When randomly located aluminum vacancy defects (V_Al) in cubic Al2Sc [Fd-3m] (5.9 per 100 lattice sites, or 9% of the Al sites) is calculated with DFT-PBEsol, the typical nearest-neighbor distance d(Sc–Sc) is 3.18 angstrom, the typical shortest Sc–Al distance for each Sc atom is 3.03 angstrom and the typical nearest-neighbor distance d(Al–Al) is 2.63 angstrom.